When ordered Hf₀.₇₅Ti₀.₂₅S₂ (space group P2/m, no. 10) is calculated with LDA (remark: doubtful), the electron band mass is 0.59 mₑ.
We ran PBE+D3(BJ) on a 2D sheet of ordered In₀.₅Ga₀.₅Se (space group Cm, no. 8) (2 layers) and found that its electron band mass is 0.15 mₑ.
We ran PBE+D3(BJ) on a sheet of MgSn5O6 (space group Pmm2) (2 layers) and found that its electron band mass is 0.60 mₑ.
We ran r2SCAN on Sc₅Ga₃O₁₂ (space group R3, no. 146) and found that its electron band mass is 0.62 mₑ.
We ran PBEsol on ordered BaHf₀.₅Zr₀.₅S₃ (space group P2₁/c, no. 14) and found that its electron band mass is 0.27 mₑ.
We ran PBE on Hf₂TiSi₃C₆ (space group P31m, no. 157) (remark: doubtful) and found that its electron band mass is 0.36 mₑ.
We ran LAK on SrMgHfTiO₆ (space group Pmmm, no. 47) and found that its electron band mass is 0.50 mₑ.
When a 2D sheet of B₂CSe (space group R3m, no. 160) (2 layers) is calculated with PBE, the electron band mass is 1.15 mₑ.